Computed values

Mn6GaSn2Si3 (space group Cmmm), at 4 GPa; r2SCAN; magnetic moment per atom 0.86 μB/atom
Zn₄CoMn (space group #123), uniaxial strain ∥ [100]: -3%, transverse dimensions constant; LDA; magnetic moment per atom 0.40 μB/atom
CoRh7 (space group Fm-3m); WC (remark: not the ground state); magnetic moment per atom 0.41 μB/atom
FeYSr₂O₆ (space group #225); HSE06 (remark: not the ground state); magnetic moment per atom 0.30 μB/atom
Mn₂SrBa₂O₈ (space group #166), biaxial ε∥ = -1.5%, (0001) plane; r2SCAN; magnetic moment per atom 0.31 μB/atom
Ni₅Pt (space group #187), biaxial ε∥ = -0.75%, (0001) plane; HSEsol; magnetic moment per atom 0.78 μB/atom
B19 AuTi martensite, -3% biaxial strain in (100), no Poisson relaxation; LDA; magnetic moment per atom 0.00 μB/atom
V2Mn3Al (space group Cmmm), +1.6% uniaxial strain along [100], other dimensions held; PBEsol (remark: doubtful); magnetic moment per atom 0.31 μB/atom
MnNi2Al (space group Fm-3m); AM05; magnetic moment per atom 1.01 μB/atom
Y2TiIn2 (space group Immm), on the lattice of Y2ScIn2; HSEsol; magnetic moment per atom 0.43 μB/atom
wolframite-type NiMoO4 (space group P2/c), -1% biaxial strain in the (010) plane; HSE12s (remark: not the ground state); magnetic moment per atom 0.33 μB/atom
Mn2Co3Tl (space group Cmmm); PBEsol; magnetic moment per atom 1.42 μB/atom